First-principles data

| formula | symmetry | theory | remark | energy of formation [eV per atom] |
|---|---|---|---|---|
| half-Heusler CuMgSb | F-43m | MACE-MPA-0 (machine-learned potential) | - | -0.27 |
| CsKRb2Mg4Bi4 | I4mm | vdW-DF2 | - | -0.54 |
| SnWS2Se2 | P-6m2 | r2SCAN+rVV10 | - | -0.41 |
| LiZrPtGa | F-43m | PET-OMat-S (machine-learned potential) | - | -0.84 |
| SrCaSc2P2O2 | Pm | r2SCAN meta-GGA | - | -2.33 |
| YInH6 | R-3m | DFT (PBEsol) | - | 0.05 |
| LiTiPtAl | F-43m | DFT-LDA | - | -0.87 |
| Ac2NTeI | C2/m | PET-MAD-S 1.6 (machine-learned potential) | - | -1.70 |
| TaNi2Al | P4/mmm | PET-OMat-S (machine-learned potential) | - | -0.43 |
| Ag2CdGeS4 | I-4 | r2SCAN+rVV10 | doubtful: it includes the strain energy of another functional's geometry | -0.48 |
| Bi3InS6 | R3m | N12 | doubtful: it includes the strain energy of another functional's geometry | -0.33 |
| In2GaAs3 | Imm2 | r2SCAN meta-GGA | - | -0.40 |
| In3BSbPAs2 | Cm | PET-MAD-S 1.6 (machine-learned potential) | - | -0.02 |
| BaIrGeO6 | P312 | r2SCAN meta-GGA | not the ground state | -1.70 |
| AgGaSn | Fmmm | BEEF-vdW | - | 0.06 |
| NaAg3ZrS4 | P-43m | HSE06 hybrid DFT | - | -0.90 |
| Ba4GeP | P4/mmm | SCAN | doubtful: it includes the strain energy of another functional's geometry | -0.78 |
| Ni2PtPd | P4/mmm | DFT (PBEsol) | - | -0.03 |
| Cs2SnCl5I | I4mm | PBEsol+D3 | - | -1.66 |
| Cu8PdPt | P4/m | MACE-MPA-0 (machine-learned potential) | - | -0.09 |
| SrAgIBr5 | P1 | DFT-LDA | - | -1.35 |
| Ti2Pt2GeSn | R3m | rev-vdW-DF2 | - | -0.77 |
| Sr2CaTe3 | P-3m1 | SOGGA | - | -1.65 |
| Zr2TiS2Se4 | C2/m | PET-OMAD-S (machine-learned potential) | doubtful: it includes the strain energy of another functional's geometry | -1.34 |
| In3GaP2Sb2 | Pmm2 | optPBE-vdW | - | -0.13 |
| Ti4GaSn | C2/m | HSE06 hybrid DFT | - | -0.37 |
| Ti3PtZn2 | P-3m1 | r2SCAN+D3(BJ)-ATM | - | -0.43 |
| Ca3AsF3 | P21/m | r2SCAN meta-GGA | - | -3.07 |
| Mg3Zn3Se5Te | P3m1 | r2SCAN+rVV10 | - | -1.07 |
| HfTiGe2O8 | Pmmm | r2SCAN+rVV10 | - | -2.68 |
| Nb3WS8 | R-3m | rVV10 | - | -1.00 |
| MgLuPt2Al2 | P-3m1 | MACE-MPA-0 (machine-learned potential) | - | -0.98 |